DFT results

r²SCAN gives Cu1 S4 Y5 (space group C2/m) an electrons per atom (filled shells, Y 4d) of 2.2, an electrons per atom (filled shells, Cu 3d) of 9.6, a band centre from the Fermi level (filled shells, Cu 3d) of -3.37 eV, an electrons per atom (filled shells, S 3p) of 4.7 and a band centre from the Fermi level (filled shells, S 3p) of -5.21 eV.
r2SCAN+U gives Mn1 O12 Ti1 V4 (space group C2) an electrons per atom (filled shells, O 2p) of 4.8 and a band centre from the valence band top (filled shells, O 2p) of -3.99 eV.
r2SCAN+rVV10 gives La6MgGe2Se14 (space group P3) an electrons per atom (filled shells, La 5d) of 1.8, an electrons per atom (filled shells, La 4f) of 0.2, a band centre from the valence band top (filled shells, La 4f) of -1.41 eV, an electrons per atom (filled shells, Ge 4s) of 1.3, a band centre from the valence band top (filled shells, Ge 4s) of -9.59 eV and an electrons per atom (filled shells, Ge 4p) of 2.3.
r²SCAN predicts that Pt1 Ti3 Zn2 (space group P4mm) has an electrons per atom (filled shells, Ti 3d) of 3.0, a band centre from the Fermi level (filled shells, Ti 3d) of -1.59 eV, an electrons per atom (filled shells, Pt 5d) of 9.0, a band centre from the Fermi level (filled shells, Pt 5d) of -4.06 eV, an electrons per atom (filled shells, Zn 3d) of 9.9 and a band centre from the Fermi level (filled shells, Zn 3d) of -7.44 eV.
r²SCAN predicts that Co1 Fe2 Ru1 Sb8 (space group P2/m) has an electrons per atom (filled shells, Fe 3d) of 7.0, a band centre from the Fermi level (filled shells, Fe 3d) of -1.79 eV, an electrons per atom (filled shells, Co 3d) of 8.0, a band centre from the Fermi level (filled shells, Co 3d) of -2.03 eV, an electrons per atom (filled shells, Ru 4d) of 7.6 and a band centre from the Fermi level (filled shells, Ru 4d) of -2.39 eV.
r²SCAN gives La1 Li2 N4 Tc1 (space group Pmn2₁) an electrons per atom (filled shells, La 5d) of 1.4, a band centre from the valence band top (filled shells, La 5d) of -2.56 eV, an electrons per atom (filled shells, La 4f) of 0.2, a band centre from the valence band top (filled shells, La 4f) of -1.40 eV, an electrons per atom (filled shells, Tc 4d) of 4.5 and a band centre from the valence band top (filled shells, Tc 4d) of -4.28 eV.
r2SCAN+rVV10 gives Ga1 In2 Se4 Tl1 (space group I222) an electrons per atom (filled shells, Ga 4s) of 1.0, a band centre from the valence band top (filled shells, Ga 4s) of -7.44 eV, an electrons per atom (filled shells, Ga 4p) of 1.7, an electrons per atom (filled shells, Se 4p) of 4.5 and a band centre from the valence band top (filled shells, Se 4p) of -2.85 eV.
r²SCAN predicts that Fe1 Ge1 La1 N1 (space group P4/nmm) has an electrons per atom (filled shells, Ge 4s) of 1.3, a band centre from the Fermi level (filled shells, Ge 4s) of -8.90 eV, an electrons per atom (filled shells, Ge 4p) of 2.7, a band centre from the Fermi level (filled shells, Ge 4p) of -3.44 eV, an electrons per atom (filled shells, N 2p) of 4.0 and a band centre from the Fermi level (filled shells, N 2p) of -3.39 eV.